Computed values

According to PBE, a freestanding sheet of Ta2SiSe2 has a work function of 4.83 eV.
At the rVV10 level, a freestanding sheet of ordered MoS0.25Te1.75 (remark: doubtful) shows a work function of 4.58 eV.
At the r²SCAN level, a freestanding sheet of SnCuO2 (remark: doubtful) shows a work function of 5.08 eV.
According to HSE03, a sheet of Mn2AsPSe6 (remark: doubtful) has a work function of 5.28 eV.
At the PBE level, a freestanding sheet of ZrPtSe3Te (+1% biaxial strain in its plane) shows a work function of 4.43 eV.
According to PBEsol, a freestanding sheet of V2Se2Te (remark: doubtful) has a work function of 4.99 eV.
At the LDA level, a freestanding sheet of TiSeTe shows a work function of 5.42 eV.
According to PBE, a freestanding sheet of WReO6 (on the lattice of WMoO6) (remark: doubtful) has a work function of 6.70 eV.
According to PBE, a freestanding sheet of HfVSe2Te2 (-2% uniaxial strain along a shortest lattice vector) (remark: doubtful) has a work function of 5.13 eV.
At the PBEsol level, a freestanding sheet of MoPtSe2Te2 (remark: doubtful) shows a work function of 4.47 eV.
According to PBE, a freestanding sheet of CoFePBr (on the lattice of MnFePBr) (remark: doubtful) has a work function of 5.42 eV.
At the HSE06 level, a sheet of Re2S3Se (on the lattice of W2S3Se) (remark: doubtful: this k-mesh is coarse for a metal) shows a work function of 5.06 eV.
According to WC, a sheet of TiSe2 (on the lattice of TaSe2) has a work function of 5.39 eV.
At the PBE level, a freestanding sheet of NbOS shows a work function of 5.98 eV.
According to LDA, a sheet of Pt2SeTe (on the lattice of Pt2STe) (remark: doubtful) has a work function of 4.76 eV.
According to PBEsol, a freestanding sheet of ordered CuGaSe0.5S0.5Te (remark: doubtful) has a work function of 4.56 eV.